1. bare NiSi(010), in the setting Pnma, whose b is the shortest axis, surface Ni atom (bonded to 5 Si, and to Ta of the adsorbate; 0.2 Å below the adsorbate-free surface's top heavy atom) beside intact adsorbed TaF5, coverage 0.89 per nm²: RPBE ΔSCF on r2SCAN+rVV10 geometries (remark: its lab check passed, but had no case like this; the thin slab distorts; the surface is metastable, as it has a lower form; partly dissociated, with a bond stretched by over 18%; its calibration, in a metal, may not carry over; at best metastable, as a reacted form is lower) Ni 2p3/2 BE (vs. EF, one-point calibration to experiment) 853.83 eV
2. bare (111)-oriented nickel surface, surface Ni atom (bonded to 9 Ni, and to Cl and Mo of the adsorbate; 0.1 Å above the adsorbate-free surface's top heavy atom; one of 2 alike) beside the adsorbed product of the step MoCl5 → MoCl4* + Cl*, coverage 1.20 per nm²: r2SCAN ΔSCF on r2SCAN+rVV10 geometries (remark: its lab check passed, but had no case like this; its calibration, in a metal, may not carry over; the product may have lower forms; about the mean of a spin-split line) Ni 2p3/2 BE (vs. EF, one-point calibration to experiment) 852.04 eV